Calculated properties

Calculations on the neutral Va_S defect in AgC2N2H4S (P-1) (60-atom host supercell) with PBEsol yield an average outward displacement of the defect's nearest neighbors of -0.095 Å and a maximum change in position of a host atom of 0.396 Å.
With PBEsol, we obtain for YbCoIn5 (P4/mmm) (remark: doubtful: the average over energy may be far from the value at the Fermi level itself, and can even change the other way) a mean density of states in a window of roughly ±0.4 eV centred on E_F of 1.457 states/eV per atom.